With DFT-r2SCAN, we obtain for the (02-21) surface of Pd20Te7 (R-3) a surface formation energy of 0.89 J m-2.
With DFT-r2SCAN, we obtain for the Ti$_{24}$Au$_{9}$N$_{16}$(001) surface (Cm) a surface formation energy of 0.99 J m-2.
With r2SCAN+rVV10, we obtain for the AlCrSb$_{2}$(021) surface (Imm2) a surface formation energy of 0.84 J m-2.
With r2SCAN+rVV10, we obtain for the Mg$_{3}$Y$_{6}$O$_{2}$N$_{2}$Se$_{6}$F$_{2}$(1$\bar{2}$2) surface (P$\bar{1}$) a surface formation energy of 0.77 J m-2.
With DFT-r2SCAN, we obtain for the Ni$_{2}$ZrY(120) surface (Pmn2$_{1}$) (without spin polarization) a surface formation energy of 1.51 J m-2.
Calculations on the InBa$_{2}$SbO$_{6}$(311) surface (Fm$\bar{3}$m) with DFT-r2SCAN (remark: may be polar) yield a surface formation energy of 1.35 J m-2.
With DFT-r2SCAN, we obtain for the CoLa$_{2}$O$_{4}$(116) surface (I4/mmm) a surface formation energy of 0.86 J m-2.
Calculations on the Ni$_{7}$MgGe$_{4}$O$_{16}$(10$\bar{1}$4) surface (R$\bar{3}$m) with DFT-r2SCAN (remark: may be polar) yield a surface formation energy of 1.58 J m-2.
Calculations on the (0001) surface of Dy15AsO24 (R3) with DFT-r2SCAN yield a surface formation energy of 1.08 J m-2.
With r2SCAN+rVV10, we obtain for the (11-20) surface of Mg3In4 (R-3) a surface formation energy of 0.61 J m-2.
With DFT-r2SCAN, we obtain for the In$_{2}$Mg$_{24}$Te$_{13}$Se$_{13}$(11$\bar{2}$3) surface (R3) a surface formation energy of 0.51 J m-2.
Calculations on the Cu$_{4}$MgSc$_{3}$(111) surface (Im$\bar{3}$m) with DFT-r2SCAN yield a surface formation energy of 1.45 J m-2.
With r2SCAN+rVV10, we obtain for the RuHfTe(111) surface (F$\bar{4}$3m) (remark: may be polar) a surface formation energy of 1.84 J m-2.
With r2SCAN+rVV10, we obtain for the Rb4AsBr3 (102) surface (P21, No. 4) a surface formation energy of 0.20 J m-2.
Calculations on the AlLiC(201) surface (Pnma) with r2SCAN+rVV10 yield a surface formation energy of 1.48 J m-2.
With DFT-r2SCAN, we obtain for the TcNbTi(21$\bar{3}$0) surface (P3m1) a surface formation energy of 2.58 J m-2.